Q: What does PBEsol+D3 give for C$_6$H$_6$N$_2$O$_2$ [Pna2$_1$, #33]?
A: The electron effective mass m* is 3.09 m₀.

Q: What does PBEsol give for Pt$_3$Au$_2$Ga$_2$ [R$\bar{3}$m, #166]?
A: The cell volume per atom is 16.2 Å3/atom.

Q: What does PBEsol give for K$_3$SF [Pm$\bar{3}$m, #221]?
A: The second-order elastic constant C$_{44}$ is 10.83 GPa, the Poisson's ratio (Hill) is 0.253, the polycrystalline longitudinal sound velocity is 4.620 km/s, the isotropic aggregate V$_S$ is 2.655 km/s and the elastic-constant Debye temperature T$_D$ is 300.4 K.

Task: estimate the HSE06 result for LiMg$_2$AlSe$_4$ [I$\bar{4}$, #82].
Answer: E$_{form}$ -1.32 eV atom⁻¹

Q: What does r2SCANh give for BaTi$_2$O$_5$ [C2/m, #12]?
A: The theoretical minimum direct energy gap is 3.633 eV.

Q: What does r2SCAN give for BiInO3 [Pna21] (+0.8% uniaxial strain along [010])?
A: The strain energy per atom is 0.301 meV per atom and the uniaxial stress (+ tensile, − compressive) is 1.049 GPa.

Task: estimate the MACE-MPA-0 (machine-learned potential) result for Ti$_2$HfIr$_2$CoAl$_2$ [P$\bar{4}$m2, #115].
Answer: second-order elastic constant C$_{44}$ 73.96 GPa, Poisson's ratio (Hill) 0.385, polycrystalline longitudinal sound velocity 4.574 km/s, isotropic aggregate V$_S$ 1.981 km/s and elastic-constant Debye temperature T$_D$ 268.9 K

Task: estimate the HSE06 result for Sr$_4$CaZn [P4/mmm, #123].
Answer: E$_{form}$ -0.03 eV atom⁻¹

Q: What does PBEsol give for Sn$_2$GeSi [P$\bar{6}$m2, #187]?
A: The cell volume per atom is 27.7 Å3/atom.

Q: What does HISS give for KLiMnCl$_6$ [P312, #149]?
A: The theoretical band gap is 2.76 eV.

Q: What does r2SCAN give for NbAg$_3$ [P4/nmm, #129] (-1.5% [001] uniaxial strain)?
A: The avg. transverse strain ε$_T$ is 0.483 %.

Q: What does r2SCAN give for Ru$_6$Al [R$\bar{3}$, #148]?
A: The density is 10.66 g/cm3, the average nearest-neighbor distance is 2.550 angstrom, the a-axis length is 11.24 angstrom, the lattice parameter c is 2.705 angstrom and the average Ru-site bond length (14 nearest neighbors) is 2.833 angstrom.